compound & system & functional & remark & atomic s spin population ρ$_s$ in the PAW sphere [electrons] & p-orbital spin population in the atom's PAW sphere [electrons] & net spin of d character in the atom's projector augmented-wave sphere [electrons] \\
\hline
low-density amorphous structure of InGaZnO$_4$ at 5.53 grams per cubic centimetre & In atom (neighbours O at 2.05, 2.06, 2.11, 2.18 and 2.49 Å; nearest metal Ga at 3.01 Å; 4.38 Å from the defect) at an O vacancy (charge +1; the missing O was bonded to 2 In and 1 Ga; nearest metals In at 2.0 Å, In at 2.2 Å, Ga at 2.8 Å, Zn at 3.8 Å and Zn at 4.0 Å) & LAK on r2SCAN geometries & a learned potential made the glass; this form is never the stable one in HSE06 & 0.003 & -0.001 & 0.001 \\